Computed values

Al-doped 4H-SiC (10^19 cm⁻³) grown at 1525 °C with an anion share of 0.8; VASP (PBEsol with hybrid band edges); log10 of the p-type carrier density in 1/cm³ 16.62; acceptor ionization energy 0.354 eV; common logarithm of the compensating charge per cubic centimetre 15.82; supersaturation (μ − μ_sat) -0.162 eV
Heusler GaPd2Sc; GGA-PBE; ρ_calc 8.33 g/cc; signed distance to the hull of all other phases (positive above) -43 meV/atom; cohesive energy (E_coh) 4.40 eV/atom; DOS at E_F 0.51 per eV per atom
AlY[Ir(CN)6]2; our DFT code (rVV10); bulk modulus B (isotropic strain) 25.2 GPa; binding energy of H2O 59.8 kJ mol⁻¹; mass density (ρ) 2.42 g/cc
FeCrP2 (Pmn21); r²SCAN; ρ_calc 5.71 g/cc; signed distance to the hull of all other phases (positive above) 55 meV/atom; cohesive energy (E_coh) 4.19 eV/atom; DOS at E_F 0.33 per eV per atom
ScLuLa2O6 (R3); r²SCAN; E_f -3.70 eV/atom
In in Ag at 500 °C and +0.6 GPa; our DFT code (LDA) (remark: positive pressure is hydrostatic tension); solute-vacancy binding energy E_b 0.119 eV; exchange barrier E_ex 0.512 eV; jump-rate prefactor 2.07 THz; log₁₀ solute diffusivity (cm²/s) -13.57
PbAs2O6 (P63/mcm); r²SCAN (remark: no self-trapped carrier was found); self-trapped hole (STH) binding energy 0.00 eV
BiTlF8 (P1); r2SCAN+rVV10; ρ_calc 5.48 g/cc; signed distance to the hull of all other phases (positive above) 37 meV/atom; cohesive energy (E_coh) 3.18 eV/atom
L12 Pt3Ti (Pm-3m); r²SCAN; E_f -0.92 eV/atom
Ta2Nd2O7Cl2 (C2/m); HSE06 (remark: 4f levels left out); theoretical energy gap 4.81 eV
Rb2TeF6 (Fm-3m); HSE06; theoretical energy gap 5.31 eV
ScRbTe2 (R-3m); r2SCAN+rVV10; E_f -1.47 eV/atom